Calculated properties

An O atom (bonded to 2 In and 1 Ga; 2.87 Å from the defect) at an O vacancy holding one H (charge +1; as H on metal; the missing O was bonded to 2 Ga and 1 Zn; nearest metals Ga at 1.8 Å, Zn at 1.9 Å, Ga at 2.8 Å, Ga at 3.2 Å and In at 3.5 Å) in amorphous In-Ga-Zn oxide (In:Ga:Zn = 10:1:1) was studied in HSE06 on r2SCAN geometries (remark: such values missed their lab check; a learned potential made the glass), where its C_Q(¹⁷O) equals 5.00 MHz.
Within HSE06 on r2SCAN geometries, an O atom (bonded to 3 In; 3.89 Å from the defect) at an O vacancy (charge 0; the missing O was bonded to 3 In and 1 Ga; nearest metals In at 1.8 Å, In at 2.0 Å, Ga at 2.1 Å, In at 2.7 Å and Ga at 3.7 Å) in indium gallium oxide (amorphous, 3 In per 1 Ga) (remark: such values missed their lab check; a learned potential made the glass; it may ionize in a larger cell) is found to have a C_Q(¹⁷O) of 5.21 MHz.